Simulation summary

1. the aqueous cleavage of the Si-N bond of Si(NH2)3-NH2 (a cluster model of silicon nitride) by acid hydrolysis with H3O⁺, 6 further explicit waters, etchant at 1 mol/L, associative path: LC-ωPBE-D3(BJ)/SMD//B3LYP-D4 (remark: this method missed its lab check; in ωB97M-V/SMD it lies below a neighboring minimum, so is no barrier from that side) TS2 free energy referenced to the free reactants (H-transfer step, T = 25 °C) -23.7 kJ/mol, Gibbs free energy of TS3 (2 H transfers) relative to the separated reactants at 25 °C -23.1 kJ/mol
2. wet-chemical oxidation of the Si-Si bond in the SiGe model cluster Si(OH)3-Si(GeH3)3 by aqueous peracetic acid, 3 extra explicit H2O, [etchant] = 1 M, multistep oxidation pathway: ωB97M-V/C-PCM//B3LYP-D4 (remark: this method missed its lab check; in ωB97M-V/SMD it lies below a neighboring minimum, so is no barrier from that side) TS2 free energy referenced to the free reactants (H-transfer step, T = 25 °C) 62.9 kJ/mol